Q: What does r²SCAN-D4/SMD//B3LYP-D4 with no outer waters give for the aqueous equilibrium [Mg(H2O)6]²⁺ + HO2⁻ ⇌ [Mg(HO2)(H2O)5]⁺ + H2O (ligand, in any protonation state: peroxide) (remark: the same calculation in ωB97M-V/SMD missed its lab check; the method's mean absolute error on like measurements is 8.8 log units)?
A: The binding constant expressed as log10 K at 25 °C is 7.9.

Task: estimate the PBEsol result for Ge-doped polar orthorhombic (Pca2_1) Hf0.5Zr0.5O2 with Ge on 6.25% of the cation sites and uncompensated vacancies on 1.56% of the O sites (fully relaxed, one Hf15Zr15Ge2O63 SQS, uniform switching through the tetragonal P4_2/nmc structure) (remark: not checked against measurements; the tetragonal structure is distorted).
Answer: barrier height for polarization switching 39.2 meV per formula unit, E_reversed − E_initial (dopants fixed in place) 22.8 meV per formula unit and ½ΔP on switching, c-axis component 45.3 μC cm⁻²

Q: What does LDA give for polar o-HfO2 with 6.25% of the cations replaced by Nd and 1.56% of the O sites left vacant as compensation ((111) epitaxial film, 0% biaxial strain, alloy modeled by one Hf30Nd2O63 SQS) (remark: not checked against measurements)?
A: The mean static relative permittivity at constant strain is 21.7, the out-of-plane static dielectric constant at fixed strain is 21.7, the mean optical dielectric constant is 5.12, the clamped static relative permittivity along a (long axis) is 19.3, the low-frequency dielectric constant along [010], clamped cell is 23.5 and the polar-axis (c) static dielectric constant, strain-clamped is 22.4.

Task: estimate the LC-ωPBE-D3(BJ)/SMD//B3LYP-D4 with no outer waters result for the aqueous equilibrium [Ce(H2O)8]³⁺ + C2H4O7P2⁴⁻ ⇌ [Ce(C2H5O7P2)(OH)(H2O)5]⁻ + 2 H2O (ligand, in any protonation state: 1-hydroxyethane-1,1-diphosphonate) (remark: the same calculation in ωB97M-V/SMD missed its lab check; the method's mean absolute error on like measurements is 8.8 log units).
Answer: binding constant expressed as log10 K at 25 °C 28.7

Task: estimate the transition-state theory on optB88-vdW//r²SCAN+rVV10 result for the reaction [C2H5O]* + Hf(MeCp)2Me(OMe) → Me* + [C2H5O]Hf(MeCp)2(OMe) (Hf(MeCp)2Me(OMe) = methoxo(methyl)bis(methylcyclopentadienyl)hafnium) at a full inhibitor layer of ethanol (bound by EtOH → C2H5O* + ½ H2; 6.7 per nm²) on W (110), bare (1.48 nm² slab cell, gas phase at 10 Pa) (remark: not checked against measurements; a higher saddle may lie on the way; an inhibitor lifts off the surface, over an unknown barrier; from a constrained structure, not a true saddle; includes a rearrangement of the surface; the separated products may be too high; the top may be a constrained point on the way into the layer; with estimated vibrations).
Answer: log10 of the net rate per site in s⁻¹ at 150 °C, ignoring competing reactions -28.1, log10 of the net rate per site in s⁻¹ at 250 °C, ignoring competing reactions -23.7 and log10 of the net rate per site in s⁻¹ at 350 °C, ignoring competing reactions -20.7

Q: What does r²SCAN+rVV10//rev-vdW-DF2 give for the reaction cyclo[CH(SiI3)CHCHCHCH]* → cyclo[CH(SiI2)CHCHCHCH]* + I* on Si-terminated hexagonal MoSi2(10-11) (remark: not checked against measurements; the surface itself rearranges)?
A: The reaction energy with each species adsorbed separately is -1.30 eV.

Q: What does HSE06-D3(BJ)//r²SCAN+rVV10 give for bis(ethylcyclopentadienyl)ruthenium adsorbed on a full inhibitor layer of benzotriazole (bound by benzotriazole + NH2* → C6H4N3* + NH3; 3.4 per nm²), less one molecule per cell, on amorphous Si3N4 with 4.3 NH2 and 4.3 NH per nm² (1.16 nm² cell) (remark: not checked against measurements; one patch of a glass that a learned potential made; the slab has a lower form)?
A: The molecular ΔE_ads (negative for binding) is -1.12 eV.

Q: What does r²SCAN-D4/SMD//B3LYP-D4 with 12 explicit outer waters give for the aqueous equilibrium [Al(H2O)6]³⁺ + SO4²⁻ ⇌ [Al(SO4)(H2O)5]⁺ + H2O (ligand, in any protonation state: sulfate) (remark: the same calculation in ωB97M-V/SMD missed its lab check; the method's mean absolute error on like measurements is 1.9 log units)?
A: The binding constant expressed as log10 K at 25 °C is 5.2.

Task: estimate the r2SCAN result for a Ga atom (neighbours O at 1.80, 1.90 and 1.92 Å; nearest metal In at 3.03 Å; 2.33 Å from the defect) with the most spin in its sphere at an O vacancy holding one H (charge 0; as H on metal; the missing O was bonded to 1 In and 3 Ga; nearest metals Ga at 1.7 Å, In at 2.2 Å, Ga at 2.3 Å, Ga at 2.4 Å and Ga at 3.0 Å) in amorphous In-Ga-Zn-O (In:Ga:Zn = 1:3:2) (remark: not checked against measurements; a learned potential made the glass; this method's Ga and In couplings were 30 to 70% too small in two measured radicals; the isotropic part lacks core polarization; this form is never the stable one in HSE06).
Answer: ⁶⁹Ga isotropic hyperfine coupling constant 1555 MHz, ⁶⁹Ga principal HFCC (smallest in magnitude) 1490 MHz, intermediate-magnitude ⁶⁹Ga A-tensor principal component 1491 MHz and ⁶⁹Ga hyperfine coupling Azz (largest-magnitude principal value) 1682 MHz

Q: What does optB88-vdW//rev-vdW-DF2 give for SiCl3N(CH3)2(ads) on PtSi(011) (b < a < c setting) with outermost Si layer (remark: the same calculation in rev-vdW-DF2 missed its lab check)?
A: The ΔE_ads (negative for stable adsorption) is -0.99 eV and the formation energy relative to CH4(g), NH3(g), SiH4(g), HCl(g) and H2(g) is -2.21 eV.

Task: estimate the rev-vdW-DF2 result for an adlayer of EtCp on Mo(110) (lateral cell area: 1.75 nm²).
Answer: work function of the adsorbate-covered surface at 2.3 per nm² 3.34 eV, mean net charge per adsorbate from Bader analysis, coverage 2.3 per nm² -1.15 e, work function of the adsorbate-covered surface at 2.9 per nm² 3.39 eV, mean net charge per adsorbate from Bader analysis, coverage 2.9 per nm² -1.11 e, work function of the adsorbate-covered surface at 3.4 per nm² 3.38 eV and mean net charge per adsorbate from Bader analysis, coverage 3.4 per nm² -1.10 e

Task: estimate the RPBE//rev-vdW-DF2 result for the reaction H2O* → OH* + H* on Pt(111) (remark: not checked against measurements).
Answer: reaction energy with each species adsorbed separately 0.82 eV

Task: estimate the ωB97M-V//ωB97X-D3(BJ) result for gaseous SiMe3(iPr) (name: isopropyltrimethylsilane).
Answer: positive-ion energy change on relaxing from the neutral's geometry -1.01 eV

Task: estimate the transition-state theory on rev-vdW-DF2//r²SCAN+rVV10 result for bis(cyclopentadienyl)ruthenium adsorbed on a full inhibitor layer of pyridine (bound by pyridine → pyridine*; 2.5 per nm²) on Ru (0001), bare (1.57 nm² slab cell, gas phase at 10 Pa) (remark: not checked against measurements; with estimated vibrations).
Answer: log10 θ_mol,eq (fractional, non-reactive) at 250 °C -6.8

Task: estimate the PW6B95-D3(BJ)//ωB97X-D3(BJ) result for the product complex of the gas-phase reaction CH3CH2SH + Si(O)(OSiH3)3 → CH2CH2SH + Si(OH)(OSiH3)3 (doublet; second reactant: a molecular model of a non-bridging oxygen, which is an Si-O radical; surface modeled: silica) (remark: not checked against measurements).
Answer: ΔH(298 K) relative to separated reactants -113.1 kJ mol⁻¹

Q: What does ωB97M-V/C-PCM//B3LYP-D4 give for the aqueous cleavage of the B-O bond of [B(OH)F2-OSiH3]⁻ (a cluster model of borosilicate glass) by HF (3 further explicit waters, etchant at 1 mol/L, dissociative path) (remark: this method missed its lab check)?
A: The G_rel of the reactant complex (RC) at 25 °C, with the infinitely separated reactants set to zero is 9.9 kJ mol⁻¹, the Gibbs energy of the first transition state relative to the separated reactants (B-O breaks and H transfer, 25 °C) is 64.8 kJ/mol, the ΔG(separated reactants → intermediate) for bond cleavage without replacement at 25 °C is 59.9 kJ mol⁻¹ and the G_rel of the product complex (25 °C, reference: infinitely separated reactants) is -1.9 kJ mol⁻¹.

Q: What does r²SCAN + Landauer transport give for the Σ75 (7-51)[11-2] symmetric tilt grain boundary in fcc Au (remark: this method missed its lab check; may include another fault beside the boundary; a lower structure may exist; may depend on the cell's size; the boundary is a wide layer; the boundary changed form in its last relaxation)?
A: The areal resistance is 0.0734 fΩ m², the mean electron reflection probability is 6.16 % and the G/A (Landauer) is 0.8400 ×10¹⁵ S/m².

Q: What does r²SCAN+rVV10 give for the band of the antisymmetric deformation of CH3 bonded to N (4 modes per cell) at the reacting site after the step O-H* + O-Hf(C5H5)(NMe2)2* → (O)2Hf(C5H5)(NMe2)* + HNMe2 (earlier: HfCp(NMe2)3 binds at O-H and loses NMe2 as HNMe2) on SiO2 (amorphous, surface OH: 4.1 nm⁻²) (A_cell = 1.5 nm²) (remark: not checked against measurements; one small patch, and a learned potential made the glass; the product may have lower forms)?
A: The infrared band strength per cell for out-of-plane polarisation is 7.3 km/mol.

Q: What does r2SCAN give for an O atom (bonded to 1 Ga and 2 Zn; 3.26 Å from the defect) at interstitial H (charge -1; as a hydroxyl; nearest metals Ga at 2.3 Å, Zn at 2.4 Å, Zn at 2.5 Å, Zn at 2.6 Å and Zn at 2.6 Å) in amorphous In-Ga-Zn-O (In:Ga:Zn = 1:3:6) (remark: not checked against measurements; a learned potential made the glass; metals trap two of the electrons, and in HSE06 such forms are almost never as stable as charge +1; includes a lasting rearrangement of the glass; without the cell's charged background, about 0.2 eV higher per unit of positive charge; with the core hole its sign may differ)?
A: The initial-state ΔBE(O 1s) vs. the O mean in the defect-free film is -0.33 eV and the initial-state O 1s core-level shift (CLS) from the same atom's binding energy in the pristine structure is -0.33 eV.

Task: estimate the r²SCAN + SOC result for tetragonal HfV2H4 in I4_1/a, no. 88 (after r2SCAN structural relaxation).
Answer: mean Fermi velocity vF 2.77 ×10⁵ m/s

Q: What does ωB97M(2)//PBE0-D3(BJ) give for the gas-phase reaction GeCl3(OtBu) → GeCl3 + OtBu (remark: not checked against measurements)?
A: The bond dissociation enthalpy at 298 K is 373.4 kJ mol⁻¹.

Task: estimate the r2SCAN result for a Ga atom (bonded to 4 O; 3.57 Å from the defect) at interstitial H (charge +1; as a hydroxyl; nearest metals Ga at 2.3 Å, Ga at 2.4 Å, Zn at 2.4 Å, Ga at 2.7 Å and Ga at 2.8 Å) in amorphous gallium-zinc oxide (5:1 Ga:Zn) (remark: not checked against measurements; a learned potential made the glass; without the cell's charged background, about 0.2 eV higher per unit of positive charge; with the core hole its sign may differ).
Answer: initial-state ΔBE(Ga 1s) vs. the Ga mean in the defect-free film -0.14 eV and initial-state Ga 1s core-level shift (CLS) from the same atom's binding energy in the pristine structure -0.32 eV

Q: What does PBEsol give for BaRh3Pb6 in Cmcm (r2SCAN structure, axes c < a < b)?
A: The specific Sharvin conductance, (001) plane is 0.425 ×10¹⁵ S/m², the specific Sharvin conductance, (100) plane is 0.259 ×10¹⁵ S/m², the specific Sharvin conductance, (010) plane is 0.0987 ×10¹⁵ S/m², the specific Sharvin conductance, (110) plane is 0.251 ×10¹⁵ S/m², the specific Sharvin conductance, (101) plane is 0.395 ×10¹⁵ S/m² and the specific Sharvin conductance, (011) plane is 0.420 ×10¹⁵ S/m².

Task: estimate the r²SCAN+rVV10 result for a C atom (bonded to 2 H, N and C; one of 4 alike) of intact adsorbed Zr(NEtMe)4 on bare CoSi2(111), ending in a Si-Co-Si trilayer (coverage 0.91 per nm²).
Answer: C-H bond distance 1.09 Å, C-N bond distance 1.50 Å, C–C bond length 1.52 Å and height h above the top non-H atom of the adsorbate-free slab 2.5 Å

Q: What does HSE06 on r²SCAN geometries give for an O atom (bonded to 3 Ga; 2.46 Å from the defect) at an O vacancy (charge 0; the missing O was bonded to 2 Ga and 2 Zn; nearest metals Ga at 1.2 Å, Zn at 1.8 Å, Zn at 1.9 Å, Ga at 2.6 Å and Ga at 2.9 Å) in low-density a-InGaZnO4 model with ρ = 5.53 g·cm⁻³ (remark: such values missed their lab check; a learned potential made the glass)?
A: The NQCC C_Q for ¹⁷O is 5.94 MHz.

Q: What does HSE06 give for an Au interstitial defect in sapphire (Al2O3) (N↑ − N↓ equivalent to 0 μB at q = +1 and 1 μB at q = 0, higher-lying local minimum at q = +1) (remark: one charge is never the lowest (negative U))?
A: The trap level Et − Ev (+/0) is 5.58 eV and the trap depth Ec − Et (+/0) is 2.53 eV.

Task: estimate the rev-vdW-DF2 on r²SCAN+rVV10 geometries result for the reaction Si-N + NH3 → Si-NH2 + H-N of one molecule with one Si-N bond in Hf2Si2O5N2 in the amorphous state (attack at Si bearing 2 O and 2 N, one 1.72 Å bond chosen as representative, leaving N attached to 3 Si with its other bonds 109° and 128° from it) (remark: barely checked against measurements; a learned potential made the glass; other bonds change too; probably about 0.2 eV too low, to judge by coupled cluster on molecules; the search is unsure in glasses with a metal; the attacked bond doesn't fully break).
Answer: transition-state energy relative to the gas-phase molecule and pristine glass 2.16 eV and reaction barrier measured from the molecule's most stable state beside the bond 1.80 eV

Task: estimate the DD-r²SCAN result for P on C's site next to a vacancy of C in 4H-SiC in P63mc (in its lowest form at each charge) (remark: its two charges lie on unlike sites or axes; not checked against measurements).
Answer: trap level Et − Ev (+/−) 2.41 eV, pressure derivative of the (+1/-1) level position above the valence-band maximum 5 meV/GPa and pressure coefficient of EC − ε(+1/-1) -2 meV/GPa

Q: What does HSE06-D3//r²SCAN+rVV10 give for H2O2 adsorbed on Si0.5Ge0.5(100) terminated by OH at every dimer Si and H at every dimer Ge, on alternating sides of the row (intact molecule, surface coverage 0.82 nm^-2) (remark: not checked against measurements; one random arrangement of the alloy; at best metastable, as a reacted form is lower in r2SCAN+rVV10)?
A: The binding energy to the surface (negative if bound) is -0.66 eV.

Q: What does DD-r²SCAN give for an As dopant on an O site in monoclinic HfO2 (O site, CN = 3 (Hf), d_avg = 2.08 Å, M = 0 μB (q = +7), 1 μB (q = +6)) (remark: it has rearranged away from the named sites; one charge is never the lowest (negative U); an unsure charge correction; the host also self-traps holes; such values missed their lab check)?
A: The vertical emission energy for recombination of a valence band hole with the defect in charge state +6 is 0.21 eV and the vertical optical ionization energy, hole to the valence band, initial charge state +7 is 5.01 eV.

Q: What does r2SCAN give for an O vacancy in amorphous In-Ga-Zn oxide (In:Ga:Zn = 1:1:4) (mean over O sites bonded to 2 In + 2 Zn) (remark: a learned potential made the glass; not checked against measurements)?
A: The site energy relative to the O-site mean in charge state +2 is -0.07 eV.

Task: estimate the rev-vdW-DF2 with HSE06 band edges result for a Cu dopant on a Sr site in cubic perovskite SrTiO3 (using elemental reference phases for the atomic chemical potentials) (remark: not checked against measurements).
Answer: midgap formation energy 7.00 eV and ground-state defect charge for EF − EV = Eg/2 0.00 e